Simulation summary

| crystal | system | theory | remark | H − H(separated reactants) at 298 K [kJ/mol] |
|---|---|---|---|---|
| Ga(CH$_{3}$)$_{3}$···H$_{2}$O$_{2}$ precursor complex on the gas-phase protolysis pathway to Ga(CH$_{3}$)$_{2}$(OOH) + CH$_{4}$ | singlet state | r2SCAN-D4//ωB97X-D3(BJ) | not checked against measurements | -45.6 |
| the reactant complex of the gas-phase ligand exchange SiH3N(CH3)2 + AlH3 → SiH4 + AlH2(N(CH3)2) | singlet | ωB97M-V//ωB97X-D3(BJ) | not checked against measurements | -113.0 |
| prereaction complex for gas-phase formation of CuHClI from CuI and HCl by oxidative addition (OA) | singlet state | PBE0-D3(BJ)//ωB97X-D3(BJ) | not checked against measurements | -70.8 |
| the product complex of the gas-phase abstraction TaBr5 + CH3 → TaBr4 + CH3Br | doublet | PW6B95-D3(BJ)//ωB97X-D3(BJ) | not checked against measurements; strong spin-orbit coupling is left out | -54.6 |